DFT results

| Crystal | Space group | System | Theory | Remark | Result |
|---|---|---|---|---|---|
| ZnInGaO4 (IGZO) | R3m, No. 160 | Be dopant on a Ga site (Be_Ga) | r2SCAN | - | minimum Be–O interatomic distance in charge state +1 1.62 Å; beryllium displacement from the lattice site in the +1 charge state 0.39 Å; minimum Be–O interatomic distance in charge state 0 1.61 Å; beryllium displacement from the lattice site in the 0 charge state 0.42 Å; minimum Be–O interatomic distance in charge state -1 1.62 Å; beryllium displacement from the lattice site in the -1 charge state 0.39 Å |
| CuAu-ordered Ga0.5Al0.5As | - | C interstitial defect (C_i), ordered phase of the alloy | r2SCAN | - | minimum C–As interatomic distance in charge state +1 1.80 Å; minimum C–As interatomic distance in charge state 0 1.85 Å; minimum C–As interatomic distance in charge state -1 1.96 Å; minimum C–Ga interatomic distance in charge state -2 1.96 Å |
| isolated neutral He–Ar atom pair | - | lowest-energy state found, zero impact parameter, as a function of c.m. collision energy | scalar-relativistic MP2 | the same calculation in r2SCAN missed its lab check on noble gases' repulsion below 80 eV | turning-point distance for a collision energy of 1000 eV 0.1906 Å; turning-point distance for a collision energy of 3000 eV 0.0963 Å |
| Mg2Cu | Fddd | with a the shortest axis and c the longest | RPBE + Boltzmann transport | the same calculation in r2SCAN missed its lab check | electron mean free path in the a direction at 295 K, as the ρλ product over the electron-phonon resistivity 22.0 nm; electron mean free path in the b direction at 295 K, as the ρλ product over the electron-phonon resistivity 20.4 nm; phonon-limited electron mean free path at 295 K along the c axis, calculated as ρλ divided by the phonon-limited resistivity 21.7 nm; current-weighted average electronic mean free path in the a direction at 295 K 23.3 nm; electron mean free path along [010], weighted by contribution to the current, at 295 K 21.8 nm; λe along c (current-weighted, T = 295 K) 23.5 nm |
| the gas-phase dissociation W(NH2)2 → W(NH2) + NH2 | - | - | B2GP-PLYP-D3(BJ)//ωB97X-D3(BJ) | not checked against measurements; a ground state's spin is unsure | bond cleavage energy at 0 K 3.97 eV |
| bare β-Ga2O3(010) | - | reaction Ga(OCH3)* + CH3OH(g) → Ga(OCH3)2* + H* (on O) at a top Ga atom (originally bonded to 3 O), 1.37 nm² cell | ωB97M-V//r2SCAN+rVV10 | not checked against measurements; the surface is metastable, as it has a lower form | ΔE_rxn for the ligand-uptake step -2.81 eV |
| diamond cubic Si | Fd-3m | interstitial F, charge -1, Td symmetry, atom: the defect's F, with 10 Si as neighbours | r2SCAN | may depend on the cell's size and k-points | largest eigenvalue of the on-site force-constant matrix (all other atoms held fixed) 2.36 eV/Å²; on-site force constant along the intermediate principal axis (all other atoms fixed) 2.31 eV/Å²; smallest eigenvalue of the on-site force-constant matrix with all other atoms held fixed 2.07 eV/Å² |
| the gas-phase ion-pair formation e⁻ + CoCl2(tmeda) → CoCl2⁻ + tmeda⁺ + e⁻ | - | tmeda: tetramethylethylenediamine | r2SCAN-D4//ωB97X-D3(BJ) | not checked against measurements | Eth (thermochemical, 0 K) 6.31 eV |
| O adlayer on the Ir(211) surface | - | 1.09 nm² surface supercell | RPBE//rev-vdW-DF2 | the surface itself rearranges; a forced packing, past saturation | mean formation energy per adsorbate at 20.1 per nm², against O2(g) -0.59 eV |
| amorphous In-Ga-Zn oxide (In:Ga:Zn = 2:1:2) | - | O atom (bonded to 2 In and 2 Ga; to 1 In, 2 Ga and 1 Zn without the defect; 3.84 Å from the defect) at interstitial H (charge -1; as a hydroxyl; nearest metals Ga at 2.3 Å, In at 2.4 Å, In at 2.6 Å, Zn at 2.7 Å and In at 2.9 Å) | r2SCAN | not checked against measurements; a learned potential made the glass; metals trap two of the electrons, and in HSE06 such forms are almost never as stable as charge +1; without the cell's charged background, about 0.2 eV higher per unit of positive charge; with the core hole its sign may differ | initial-state O 1s core-level shift (CLS) from the mean O binding energy in the defect-free film 0.51 eV; initial-state ΔBE(O 1s) vs. the same atom without the defect 0.04 eV |
| thermal ALD of ruthenium films on Ru(0001) from RuOF4, with CO as the second reactant | - | doses: 10 Pa for 2 s then 100 Pa for 10 s, with 5 s purges | a mean-field microkinetic model on optB88-vdW//rev-vdW-DF2 (worse than guessing on published processes) | this model missed its lab check; the window has gaps | maximum ALD window temperature in a 50–400 °C scan 400 °C |
| solid Zr(C9H19O4Si2)2(OSiMe3)2 (C9H19O4Si2 has SMILES C[Si](C)(C)OC(=O)C=C([O-])O[Si](C)(C)C) | - | molecular crystal, space group C2/c, 2 formula units per primitive cell | rev-vdW-DF2 | this method missed its lab check on differences between like compounds; probably too high, as the crystal has no thermal expansion or disorder; the volume may be wrong, to judge by measurements | entropy of sublimation at 298 K and 1 bar 344 J/(mol K) |
| OH-terminated amorphous SiO2 (4.1 OH nm⁻²) | - | MoOCl4 adsorbed on a full inhibitor layer of butylphosphonic acid (bound by BuPO3H2 + OH* → PC4H10O3* + H2O; 3.4 per nm²), less one molecule per cell,, at a gas pressure of 10 Pa, in a 1.45 nm² simulation cell | transition-state theory on optB88-vdW//r2SCAN+rVV10 | not checked against measurements; one patch of a glass that a learned potential made; the slab has a lower form; with estimated vibrations | lg θeq for molecular adsorption at 400 °C, with no reactions considered -1.9 |
| ordered Hf0.5Zr0.5O2 | P21, No. 4 | Ge dopant on a Zr site (Ge_Zr), ordered phase of the alloy | HSE06 | the carriers may be the host's own; a charge may not be stable | highest stable charge state 2 e |
| amorphous Si3N4 with 4.3 NH2 and 4.3 NH per nm² | - | tricarbonyl(trimethylenemethane)ruthenium adsorbed on a full inhibitor layer of 1,2,4-triazole (bound by triazole + NH2* → C2H2N3* + NH3; 3.4 per nm²), less one molecule per cell,, 1.16 nm² cell, gas at 10 Pa | transition-state theory on optB88-vdW//r2SCAN+rVV10 | not checked against measurements; one patch of a glass that a learned potential made; the slab has a lower form; with estimated vibrations | lg θeq for molecular adsorption at 250 °C, with no reactions considered -5.2 |
| gaseous In(CH2Ph)Cl2 | - | name: (benzyl)dichloroindium | ωB97M-V without VV10//ωB97X-D3(BJ) | - | molecular dipole moment 3.63 D |
| cleavage of the Si–Si bond in the Si cluster model Si(SiH3)2(OH)-SiH3 by HF in water | - | no further explicit waters, etchant at 1 mol/L, direct path with no adduct | PBE0-D3(BJ)/SMD//B3LYP-D4 | this method missed its lab check | Gibbs free energy barrier at 25 °C (largest rise from the reactants or any preceding minimum) 162.9 kJ mol⁻¹; log10 of the reaction rate per bond in 1/s from the Eyring equation at 25 °C with 1 M etchant -15.7 |
| gas-phase dissociative electron attachment e⁻ + MgMe(NH2) → MgMe⁻ + NH2 | - | - | CCSD(T)//ωB97X-D3(BJ) | not checked against measurements | Eth (thermochemical, 0 K) 2.73 eV |
| Ir_4 cluster supported on a WS2 monolayer | - | putative global minimum, unreacted with the surface | PBEsol | the same calculation in r2SCAN+rVV10 missed its lab check; rests on an intact structure that is metastable against reacting with the surface | E_frag (2 + 2 atoms, fragments adsorbed) 4.27 eV |
| CH3CH2CHCH2* → CH3CHCHCH2* + H* on Rh(111) | - | - | rev-vdW-DF2 | not checked against measurements | ΔE_rxn (species adsorbed separately) -0.49 eV |
| amorphous oxide of In and Zn in the atomic ratio 1:1 | - | O atom (neighbours Zn at 1.94 Å (which has 4 O), In at 2.08 Å (6 O), In at 2.17 Å (6 O), In at 2.18 Å (5 O); 2.93 Å from the defect) at an O vacancy holding two H (charge 0; as two H on metals; the missing O was bonded to 4 In; nearest metals In at 2.1 Å, In at 2.1 Å, In at 2.3 Å, In at 2.5 Å and In at 3.5 Å) | r2SCAN | not checked against measurements; a learned potential made the glass; includes a lasting rearrangement of the glass; with the core hole its sign may differ | initial-state O 1s core-level shift (CLS) from the mean O binding energy in the defect-free film 0.30 eV; initial-state ΔBE(O 1s) vs. the same atom without the defect 0.53 eV |
| clean (100)-oriented TiN surface | - | MoO2Cl2 adsorbed on a full inhibitor layer of pyrrole (bound by pyrrole → C4H4N* + ½ H2; 3.9 per nm²), at a gas pressure of 10 Pa, in a 1.78 nm² simulation cell | transition-state theory on optB88-vdW//r2SCAN+rVV10 | not checked against measurements; the inhibitors move aside, over an unknown barrier; with estimated vibrations | lg θeq for molecular adsorption at 400 °C, with no reactions considered -0.8 |
| Si–O bond cleavage in SiH2(OSiH3)–OSiH3 (hydrogen silsesquioxane cluster model) by F⁻ in aqueous solution | - | 3 extra explicit H2O, [etchant] = 1 M, associative pathway | r2SCAN-D4/SMD//B3LYP-D4 | this method missed its lab check; rough, as its top isn't a saddle | Gibbs free energy barrier at 25 °C (largest rise from the reactants or any preceding minimum) 124.5 kJ mol⁻¹; log10 of the reaction rate per bond in 1/s from the Eyring equation at 25 °C with 1 M etchant -9.0 |
| La-substituted Pbca Hf0.5Zr0.5O2 (antipolar orthorhombic), La/(all cations) = 6.25%, compensating O vacancy site fraction = 1.56% | - | polar-phase (001) in-plane lattice, ε∥ = 0%, this phase in its lowest-energy epitaxial orientation, single quasirandom Hf15Zr15La2O63 supercell | r2SCAN+rVV10 | not checked against measurements | minimum pseudocubic lattice parameter 5.066 Å; intermediate-length cell edge in the pseudocubic setting 5.097 Å; longest pseudocubic lattice constant 5.281 Å |